When hexagonal molybdenum phosphide ((0001) biaxial strain, ε = -1.2%) is calculated with GGA-PBEsol, the a-axis lattice constant is 3.171 angstrom, the lattice parameter c is 3.197 angstrom, the mass per unit volume is 7.572 g/cm3, the average nearest-neighbor distance is 2.430 angstrom, the shortest bond length from P to its first coordination sphere is 2.430 angstrom and the maximum first-shell bond length around phosphorus is 2.430 angstrom. Experimentally, unstrained MoP (P-6m2) has a density of 7.34 g/cm³. Experimentally, unstrained MoP (WC type, hexagonal, P-6m2) has a = 3.23, c = 3.207 Å.
When Ta4VCN4 (Cm, no. 8) (-1.5% uniaxial strain parallel to [001]) is calculated with r2SCAN meta-GGA, the a-axis lattice constant is 12.45 angstrom, the lattice parameter b is 2.948 angstrom, the lattice parameter c is 5.730 angstrom, the mass per unit volume is 13.37 g/cm3, the average nearest-neighbor distance is 2.164 angstrom and the shortest bond length from C to its first coordination sphere is 2.156 angstrom.